DFT results

Q: What does r2SCAN+rVV10 give for an isolated sheet of SnHfS₂Se₂ (space group Pm) (1 layer) (remark: doubtful)?
A: The work function φ is 6.31 eV.

Task: estimate the PBE0+D3(BJ) result for the In₂Sc₃N₅(100) surface (space group C2/m) (9.2 Å film).
Answer: work function φ 5.32 eV

Task: estimate the LDA result for the (100) surface of Fe2Co5 (space group C2/m) (7.9 Å film).
Answer: work function φ 4.14 eV

Q: What does GGA-PBE give for a (100) film of TiGa3 (about 8 Å thick, with Al for the outermost Ga)?
A: The work function φ is 4.11 eV.